Simulation summary

ordered Zr₀.₂₅Ti₀.₇₅Se₂, neutral point defect Zr(Ti) in a sheet, 36-atom cell by DFT (LDA) (remark: doubtful: the k-points may have missed a band edge, or a crossing of bands) -> E_vac − E_VBM 5.54 eV